{"compound": "Magnéli phase tetratitanium heptaoxide", "method": "PBE+D3", "site-resolved spin magnetic moment of Ti [μ_B]": 0.26}
{"compound": "CsCl-type TiFe", "method": "LAK", "site-resolved spin magnetic moment of Ti [μ_B]": 1.15, "site-resolved spin magnetic moment of Fe [μ_B]": 2.60}
{"compound": "spinel LiTi2O4", "space_group": "Fd-3m", "method": "PBE", "site-resolved spin magnetic moment of Ti [μ_B]": 0.00}
{"compound": "γ-titanium monoaluminide", "method": "HSE06", "site-resolved spin magnetic moment of Ti [μ_B]": 1.02}